Zr<sub>2</sub>N(001) surface [I4<sub>1</sub>/amd, No. 141] (film 7.1 angstroms in thickness) was studied in hybrid DFT (HSE06), where its theoretical band gap E<sub>g</sub> equals 0.00 eV.

CrClBr<sub>2</sub> [C2/m, No. 12] was studied in HLE17, where its electron effective mass m* equals 1.95 m₀.

Te substituting for Br in a sheet of Sr2SeBr2 (1 in 14) was studied in HSE03, where its ionization potential (IP) equals 6.68 eV.

MgCd<sub>3</sub>Ga<sub>5</sub> [Fmm2, No. 42] was studied in WC (remark: doubtful: it includes the strain energy of another functional's geometry), where its E<sub>f</sub> equals -0.01 eV/atom.

An In-on-Sn substitution (In<sub>Sn</sub>) in Pd<sub>2</sub>CuSn [P4/mmm, No. 123] (site fraction 1/8) was studied in hybrid DFT (HSE06), where its energy of substitution equals -0.23 eV.

Within SG4, HfSnGe<sub>2</sub>O<sub>8</sub>(010) surface [Imm2, No. 44] (film 9.9 angstroms in thickness) is found to have a theoretical direct gap E<sub>g</sub>,dir of 1.752 eV.

Within DFT-PBEsol, a Mg-on-Sc substitution (Mg<sub>Sc</sub>) (11-fold site) in Sc<sub>4</sub>Ir<sub>2</sub>Au [R-3m, No. 166] (site fraction 1/16) is found to have a density of states within about 0.4 eV of the Fermi energy of 0.564 states/eV per atom.

Within DFT (r2SCAN), Sc<sub>2</sub>Al<sub>3</sub>InTe<sub>8</sub> [C2/m, No. 12] is found to have an E<sub>f</sub> of -0.73 eV/atom.

Within DSH, ScHf<sub>2</sub>NbO<sub>8</sub> [C2, No. 5] is found to have a theoretical largest gap near E<sub>F</sub> of 5.843 eV and a theoretical E<sub>LUMO</sub> − E<sub>HOMO</sub> of 5.843 eV.

A neutral Ba vacancy (V<sub>Ba</sub>) (4-fold site) in Ba<sub>8</sub>Pt<sub>5</sub> [Amm2, No. 38] (26-site supercell, μ_Pt at the Pt-rich limit) was studied in PET-MAD-S 1.6 (machine-learned potential), where its formation energy E<sub>f</sub> equals 0.46 eV.

Within DFT (r2SCAN), SrSbS<sub>2</sub>I(010) surface [P2<sub>1</sub>/m, No. 11] (film 7.9 angstroms in thickness) is found to have a conduction band minimum below the vacuum level of 3.01 eV.

Within DFT (LDA), Ca<sub>4</sub>O<sub>3</sub>F<sub>2</sub> [C2/m, No. 12] is found to have an electron effective mass m* of 0.52 m₀.